First-principles data

compound	space group	case	method	remark	result
CuAu-ordered GaAlAs2	P-4m2	(112) surface	r2SCAN	on (112), N next to Al, H to As	r2SCAN E_act for NH3_ads dissociation 1.14 eV; TS energy for NH3 bond scission calculated with the r2SCAN meta-GGA -0.44 eV; NH3 dissociated-state energy with the fragments next to each other (r2SCAN meta-GGA) -0.78 eV
tetragonal Al2BiSb(1 1 0)	I-42d	-	r2SCAN	on (110), N next to Al, H to Sb	r2SCAN E_act for NH3_ads dissociation 1.32 eV; TS energy for NH3 bond scission calculated with the r2SCAN meta-GGA -0.07 eV; NH3 dissociated-state energy with the fragments next to each other (r2SCAN meta-GGA) -0.57 eV
Sc2SnO	Pnma	(210) surface	r2SCAN	on (210), N next to Sc, H to Sc and Sn	r2SCAN E_act for NH3_ads dissociation 1.29 eV; dissociative adsorption barrier of gas-phase NH3 (r2SCAN) 0.14 eV; TS energy for NH3 bond scission calculated with the r2SCAN meta-GGA 0.14 eV
orthorhombic Al2Cu6HfSi2Zn2(0 1 0)	Immm	-	r2SCAN	on the HfZn2Si2 side of (010), N next to Hf, H to Hf and Zn	r2SCAN E_act for NH3_ads dissociation 1.08 eV; TS energy for NH3 bond scission calculated with the r2SCAN meta-GGA -0.22 eV
Sm2HfN3	C2/m	(131) surface	r2SCAN	on (131), N next to Sm, H to N and Sm	r2SCAN E_act for NH3_ads dissociation 0.43 eV; TS energy for NH3 bond scission calculated with the r2SCAN meta-GGA -0.31 eV
hexagonal scandium monoselenide(10-10)	P63/mmc	-	r2SCAN	on (10−10), next to Sc	r2SCAN E_act for NH3_ads dissociation 0.96 eV; TS energy for NH3 bond scission calculated with the r2SCAN meta-GGA -0.13 eV; NH3 dissociated-state energy with the fragments next to each other (r2SCAN meta-GGA) -3.28 eV
tetragonal GaNaS4Y4(3 1 0)	I4/m	-	r2SCAN	on (310), N next to Y, H to Ga and Y	r2SCAN E_act for NH3_ads dissociation 0.73 eV; TS energy for NH3 bond scission calculated with the r2SCAN meta-GGA -0.26 eV
orthorhombic C4Hf3U(0 1 0)	Cmmm	-	r2SCAN	on the HfC side of (010), N next to Hf, H to C and Hf	r2SCAN E_act for NH3_ads dissociation 0.73 eV; TS energy for NH3 bond scission calculated with the r2SCAN meta-GGA -0.28 eV
orthorhombic C3UZr2(1 0 3)	Immm	-	r2SCAN	on (103), N next to U, H to C and U	r2SCAN E_act for NH3_ads dissociation 0.70 eV; TS energy for NH3 bond scission calculated with the r2SCAN meta-GGA -0.08 eV
MgNi4In	F-43m	(100) surface	r2SCAN	on (100), nearest to Ni	r2SCAN E_act for NH3_ads dissociation 0.91 eV; TS energy for NH3 bond scission calculated with the r2SCAN meta-GGA -0.06 eV; NH3 dissociated-state energy with the fragments next to each other (r2SCAN meta-GGA) -1.12 eV